When Mn3 O4 Zn1 in P-43m, #215 is calculated with PBEsol+SOC (remark: not the ground state), the density of states within about 0.4 eV of the Fermi level is 0.206 states/eV per atom, the largest spin moment on one atom is 4.370 μB and the largest orbital moment on one atom, in size is 0.002 μB.
We ran vdW-DF-cx on B1 C1 Zr2 in P4mm, #99 and found that its density of states within about 0.4 eV of the Fermi level is 0.388 states/eV per atom.
When Hf6 Mo1 Si4 V1 in C2/m, #12 is calculated with WC (remark: doubtful: the average over energy may be far from the value at the Fermi level itself, and can even change the other way), the density of states within about 0.4 eV of the Fermi level is 0.650 states/eV per atom.
When Pd1 Pt5 in P2/m, #10 is calculated with HSE, the density of states within about 0.4 eV of the Fermi level is 1.139 states/eV per atom.
When SnPbSi2Te6 in P312 is calculated with rVV10, the density of states within about 0.4 eV of the Fermi level is 0.458 states/eV per atom, the shear modulus (Hill average) is 7.08 GPa, the Young's modulus (Hill average) is 19.40 GPa, the highest zone-centre vibration of the computed cell is 432.4 cm⁻¹ and the Poisson's ratio (Hill average) is 0.371.
When Au3 Ba2 O6 Sr1 in C2/m, #12 is calculated with r2SCAN+D3(BJ)-ATM, the density of states within about 0.4 eV of the Fermi level is 1.110 states/eV per atom and the energy of mixing from BaAuO2 and SrAuO2 in the R-3m structure is 1.506 meV/atom.
When Ag1 Au6 Li1 in Cmmm, #65 is calculated with optB88-vdW, the density of states within about 0.4 eV of the Fermi level is 0.275 states/eV per atom.
We ran r2SCAN+rVV10 on Cu1 Fr2 Li2 Po4 Zn1 in C222, #21 and found that its density of states within about 0.4 eV of the Fermi level is 0.462 states/eV per atom.